DFT results

## Zr4InC2Se (#187), neutral In antisite on the Se site (In_Se), supercell size: 32 atoms
r2SCAN+SOC results
near-Fermi-level density of states (DOS, window half-width ≈ 0.4 eV): 0.279 states/eV per atom

## Y5PdAl4 (#123), neutral vacancy on the Y sublattice (V_Y) (site 1 of 3), supercell size: 40 atoms
HISS results
near-Fermi-level density of states (DOS, window half-width ≈ 0.4 eV): 0.410 states/eV per atom

## titanium monosulfide (TiS) (#187), Mo replacing Ti (Mo_Ti), 1 out of 18
DFT (PBEsol) results
near-Fermi-level density of states (DOS, window half-width ≈ 0.4 eV): 0.369 states/eV per atom

## alpha-tantalum hemicarbide
r2SCAN-L results
near-Fermi-level density of states (DOS, window half-width ≈ 0.4 eV): 0.252 states/eV per atom

## Sr2Pt3ZnGe4 (C222), Si substituting for Ge (site 3 of 3), 1 in 12
optB88-vdW results
near-Fermi-level density of states (DOS, window half-width ≈ 0.4 eV): 0.424 states/eV per atom

## Ti2Rh6B (#225), Nb replacing Ti (Nb_Ti), 1 out of 8
hybrid DFT (HSE06) results
near-Fermi-level density of states (DOS, window half-width ≈ 0.4 eV): 0.414 states/eV per atom

## Ca3FeN3 (#176)
DFT (LDA) results
near-Fermi-level density of states (DOS, window half-width ≈ 0.4 eV): 0.473 states/eV per atom
maximum site-projected spin moment: 1.619 μB

## SrPtSi (#129)
DFT (r2SCAN) results
near-Fermi-level density of states (DOS, window half-width ≈ 0.4 eV): 0.572 states/eV per atom

## TaNb2WS8 (#160)
r2SCAN+SOC results
near-Fermi-level density of states (DOS, window half-width ≈ 0.4 eV): 0.502 states/eV per atom

## Pt2AuCu9 (#123), neutral vacancy on the Cu sublattice (V_Cu) (site 2 of 4), supercell size: 48 atoms
r2SCAN+SOC results
near-Fermi-level density of states (DOS, window half-width ≈ 0.4 eV): 0.352 states/eV per atom

## La3HfBi5 (#193)
DFT (r2SCAN) results
near-Fermi-level density of states (DOS, window half-width ≈ 0.4 eV): 0.288 states/eV per atom

## Sr2AuGe3 (#69), neutral vacancy on the Sr sublattice (V_Sr) (next to 4 Au and 8 Ge), supercell size: 24 atoms
r2SCAN+SOC results
near-Fermi-level density of states (DOS, window half-width ≈ 0.4 eV): 0.294 states/eV per atom

## TiV (#129), Hf replacing Ti (Hf_Ti), 1 out of 16
r2SCAN+SOC results
near-Fermi-level density of states (DOS, window half-width ≈ 0.4 eV): 1.467 states/eV per atom

## Ta2W2Se7Te (#6)
MS0 results
near-Fermi-level density of states (DOS, window half-width ≈ 0.4 eV): 0.456 states/eV per atom

## Mg4Ni5Sn6 (#8), neutral vacancy on the Mg sublattice (V_Mg) (site 4 of 4), supercell size: 45 atoms
BEEF-vdW results
near-Fermi-level density of states (DOS, window half-width ≈ 0.4 eV): 0.492 states/eV per atom

## Ru2IrCo (#187), Pt replacing Co (Pt_Co), with 25% platinum
DFT (PBEsol) results
near-Fermi-level density of states (DOS, window half-width ≈ 0.4 eV): 1.082 states/eV per atom
spin polarization near the Fermi level: 1.02 %
maximum site-projected spin moment: 0.945 μB